DFT results

According to HSE06 ΔSCF on r²SCAN geometries, the Hf_{La}-Y_{La} associate in hexagonal lanthana in P-3m1, no. 164 (charge +1, on the O site with 4 La at 2.37 to 2.45 Å, atom: Hf with 6 O at 2.10 to 2.17 Å, part of the defect) (remark: such values missed their lab check, which had only other elements; the frozen core may make Hf's shifts 10 to 20% too large) has a Hf 4f XPS chemical shift vs. Hf on the La site (q = +1) of -0.04 eV.

According to r²SCAN ΔSCF on HSE06 geometries, a Hf atom (bonded to 6 O at 2.02 to 2.41 Å; 2.2 Å from the defect's centre; 3.6 Å into the amorphous HfO2 from the interface) at an O vacancy (charge 0; 5.1 Å into the amorphous HfO2 from the interface) in a stack of amorphous HfO2 on amorphous Al2O3 (remark: atoms' shifts narrowly missed their lab check; one small model of the interface; the frozen core made Hf's shifts 21% too large in test molecules) has a Hf 4f binding energy shift relative to the average inside the defect-free amorphous HfO2 of -0.47 eV.

At the r²SCAN ΔSCF on HSE06 geometries level, a Hf atom (bonded to 6 O at 2.02 to 2.32 Å and 2 F at 2.14 to 2.50 Å; bonded to the added F; 0.2 Å into the amorphous HfO2 from the interface) at an O vacancy with added 2 F (charge 0; 0.2 Å into the amorphous HfO2 from the interface) in a stack of all-amorphous HfO2-on-InGa3Zn2O8 stack (remark: atoms' shifts narrowly missed their lab check; one small model of the interface; includes a wider rearrangement of the stack; a lower structure may be missing; the frozen core made Hf's shifts 21% too large in test molecules) shows a Hf 4f binding energy shift relative to the average inside the defect-free amorphous HfO2 of 0.01 eV.

At the PBEsol ΔSCF on HSE06 geometries level, a Hf atom (bonded to 6 O at 1.94 to 2.54 Å and 1 H at 2.10 Å; bonded to the added H; 1.3 Å into the orthorhombic Hf0.5Zr0.5O2 from the interface) at an O vacancy with added H (charge -1; 0.3 Å into the amorphous SiO2 from the interface) in a stack of o-phase Hf0.5Zr0.5O2(100) on an amorphous SiO2 layer (remark: atoms' shifts narrowly missed their lab check; one small model of the interface; the alloy is an ordered stand-in; atoms move off their sites; the frozen core made Hf's shifts 21% too large in test molecules) shows a Hf 4f CLS referenced to the mean line inside the orthorhombic Hf0.5Zr0.5O2 without the defect of -0.71 eV, a Hf 4f initial-state shift relative to the mean line in orthorhombic-phase Hf0.5Zr0.5O2 without the defect of -0.63 eV and a total minus initial-state Hf 4f binding-energy shift, both referenced to the average inside orthorhombic Hf0.5Zr0.5O2 without the defect of -0.08 eV.

At the r²SCAN ΔSCF on HSE06 geometries level, a Hf atom (bonded to 7 O at 2.04 to 2.25 Å; 4.9 Å into the amorphous HfO2 from the SiO2/HfO2 interface nearest the channel's lower face) in a stack of film of HfO2 on nitrided-SiO2/Si(001) (remark: atoms' shifts narrowly missed their lab check; one small model of the interface; a final state kept from drawing electrons into an empty level; the frozen core made Hf's shifts 21% too large in test molecules) shows a Hf 4f chemical shift from the average binding energy in the bulk-like region of the amorphous HfO2 of 0.15 eV.

At the r²SCAN ΔSCF on HSE06 geometries level, a Hf atom (bonded to 6 O at 2.03 to 2.22 Å; bonded to the added O; 0.6 Å into the amorphous HfO2 from the interface) at interstitial O (charge -2; 1.1 Å into the amorphous InGaZnO4 from the interface) in a stack of amorphous HfO2 on amorphous InGaZnO4 (remark: atoms' shifts narrowly missed their lab check; one small model of the interface; includes a wider rearrangement of the stack; atoms move off their sites; the frozen core made Hf's shifts 21% too large in test molecules) shows a ΔBE (Hf 4f, same atom, with defect minus without) of -1.00 eV.

At the LAK ΔSCF on r²SCAN geometries level, a Hf atom (bonded to 5 O at 1.97 to 2.30 Å and 1 B at 2.58 Å; bonded to the added B; 2.6 Å into the monoclinic HfO2(001) from the electrode's outer plane) at interstitial B (0.6 Å outside the electrode's outer plane) in a stack of monoclinic HfO2(001) slab confined between the (001) faces of two Ti3AlC electrodes (remark: atoms' shifts narrowly missed their lab check; one small model of the interface; the stack's own moments are left out; without the defect, a final state screened by an electron from the metal, up to 1 eV under the poorly screened one; a final state screened by an electron from the metal, up to 1 eV under the poorly screened one; the frozen core made Hf's shifts 21% too large in test molecules) shows a ΔBE (Hf 4f, same atom, with defect minus without) of 0.18 eV.

At the HSE06 ΔSCF level, a Hf atom (bonded to 7 O at 2.01 to 2.71 Å; 2.7 Å from the defect's centre; 3.9 Å into the amorphous HfO2 from the interface) at interstitial H (charge +1; 1.8 Å into the amorphous HfO2 from the interface) in a stack of all-amorphous HfO2-on-InGaZn4O7 stack (remark: atoms' shifts narrowly missed their lab check; one small model of the interface; the frozen core made Hf's shifts 21% too large in test molecules) shows a Hf 4f binding energy shift relative to the average inside the defect-free amorphous HfO2 of 0.59 eV.

According to r²SCAN ΔSCF, the Ca_{Al}-Hf_{Al} associate in α-aluminum oxide (charge 0, atom: Hf with 6 O at 2.01 to 2.06 Å, part of the defect) (remark: such values missed their lab check, which had only other elements; the frozen core may make Hf's shifts 10 to 20% too large) has a Hf 4f XPS chemical shift vs. Hf on the Al site (q = +1) of -0.69 eV, an initial-state contribution to the Hf 4f core-level shift relative to substitutional Hf on the Al site in charge state +1 of -0.68 eV and a final-state component of the Hf 4f CLS (vs. Hf_Al with q = +1) of -0.01 eV.

At the r²SCAN ΔSCF level, the Sr_{Hf}-H_{i} associate in monoclinic hafnia (charge -1, atom: Hf with 7 O at 2.08 to 2.18 Å and 1 H at 2.36 Å, 2.4 Å from the defect) (remark: such values missed their lab check, which had only other elements; the frozen core may make Hf's shifts 10 to 20% too large) shows an EB(Hf 4f) − EB(Hf 4f, perfect crystal) of 0.00 eV, an initial-state contribution to the Hf 4f core-level shift relative to the perfect crystal of 0.00 eV and a ΔEB(Hf 4f) due to final-state effects (vs. the pristine host) of 0.00 eV.

At the r²SCAN ΔSCF on HSE06+D3(BJ) geometries level, a Hf atom (bonded to 6 O at 1.97 to 2.25 Å and 1 F at 2.13 Å; bonded to the added F; 2.3 Å into the amorphous HfO2 from the interface) at an O dangling bond (backed by two Hf) with F in place of the O (charge 0; 1.4 Å into the amorphous HfO2 from the interface) in a stack of a-HfO2/ML-WSe2 (remark: atoms' shifts narrowly missed their lab check; one small model of the interface; the frozen core made Hf's shifts 21% too large in test molecules) shows a ΔBE (Hf 4f, same atom, with defect minus without) of 0.14 eV.

According to r²SCAN ΔSCF, the La_{Zr}-H_{i} associate in HfZrO4 (HZO) in Pc, no. 7 (polar orthorhombic phase, Hf and Zr in alternate (001) planes, charge 0, atom: Hf with 7 O at 2.02 to 2.29 Å, 3.8 Å from the defect) (remark: such values missed their lab check, which had only other elements; the frozen core may make Hf's shifts 10 to 20% too large) has an EB(Hf 4f) − EB(Hf 4f, perfect crystal) of -0.15 eV, an initial-state contribution to the Hf 4f core-level shift relative to the perfect crystal of -0.15 eV and a ΔEB(Hf 4f) due to final-state effects (vs. the pristine host) of 0.00 eV.

According to PBEsol ΔSCF on r²SCAN geometries, Hf on Ga's site next to In on Ga's site in beta-Ga2O3 in C2/m (charge +1, on the Ga site with 6 O at 1.94 to 2.07 Å, atom: Hf with 6 O at 2.01 to 2.15 Å, part of the defect) (remark: such values missed their lab check, which had only other elements; the frozen core may make Hf's shifts 10 to 20% too large) has a Hf 4f XPS chemical shift vs. Hf on the Ga site (q = +1) of 0.00 eV.

According to PBEsol ΔSCF on HSE06 geometries, a Hf atom (bonded to 6 O at 2.04 to 2.37 Å; 2.1 Å from the defect's centre; 1.5 Å into the monoclinic HfO2 from the interface) at an O vacancy (charge -2; 3.4 Å into the monoclinic HfO2 from the interface) in a stack of monoclinic HfO2(001) on amorphous SiO2 (remark: atoms' shifts narrowly missed their lab check; one small model of the interface; the frozen core made Hf's shifts 21% too large in test molecules) has a ΔBE (Hf 4f, same atom, with defect minus without) of -1.67 eV, an initial-state contribution to the Hf 4f core-level shift relative to the same atom without the defect of -0.85 eV and a final-state (screening) contribution to the Hf 4f binding energy shift relative to the same atom in the defect-free structure of -0.82 eV.

According to HSE06 ΔSCF on HSE06+D3(BJ) geometries, a Hf atom (bonded to 5 O at 1.97 to 2.11 Å; 3.2 Å from the defect's centre; 2.1 Å into the amorphous HfO2 from the interface) at an O dangling bond (backed by one Hf) (charge +1; 2.5 Å into the amorphous HfO2 from the interface) in a stack of amorphous HfO2 on monolayer WS2 (remark: atoms' shifts narrowly missed their lab check; one small model of the interface; atoms move off their sites; the frozen core made Hf's shifts 21% too large in test molecules) has a ΔBE (Hf 4f, same atom, with defect minus without) of 0.08 eV.

At the r²SCAN ΔSCF level, Hf on Al's site next to Si on Al's site in rhombohedral LaAlO3 in R-3c (charge +2, atom: Hf with 6 O at 2.01 to 2.06 Å, part of the defect) (remark: such values missed their lab check, which had only other elements; the frozen core may make Hf's shifts 10 to 20% too large) shows a Hf 4f XPS chemical shift vs. Hf on the Al site (q = +1) of 0.21 eV, an initial-state contribution to the Hf 4f core-level shift relative to substitutional Hf on the Al site in charge state +1 of 0.22 eV and a final-state component of the Hf 4f CLS (vs. Hf_Al with q = +1) of -0.01 eV.

According to r²SCAN ΔSCF on HSE06+D3(BJ) geometries, a Hf atom (bonded to 6 O at 2.07 to 2.21 Å; 2.1 Å from the defect's centre; 5.3 Å into the amorphous HfO2 from the interface) at an O vacancy (charge 0; 5.1 Å into the amorphous HfO2 from the interface) in a stack of a-HfO2/ML-MoS2 (remark: atoms' shifts narrowly missed their lab check; one small model of the interface; the frozen core made Hf's shifts 21% too large in test molecules) has a ΔBE (Hf 4f, same atom, with defect minus without) of -0.71 eV.

According to r²SCAN ΔSCF on HSE06 geometries, a Hf atom (bonded to 6 O at 2.02 to 2.23 Å; 5.7 Å from the defect's centre; 4.8 Å into the amorphous Hf0.5Zr0.5O2 from the SiO2/Hf0.5Zr0.5O2 interface nearest the channel's upper face) at interstitial H (charge +1; 1.4 Å into the amorphous Hf0.5Zr0.5O2 from the SiO2/Hf0.5Zr0.5O2 interface nearest the channel's lower face) in a stack of Hf0.5Zr0.5O2/SiO2/Si(001) (remark: atoms' shifts narrowly missed their lab check; one small model of the interface; a final state kept from drawing electrons into an empty level; the frozen core made Hf's shifts 21% too large in test molecules) has a Hf 4f binding energy shift relative to the average inside the defect-free amorphous Hf0.5Zr0.5O2 of 0.21 eV.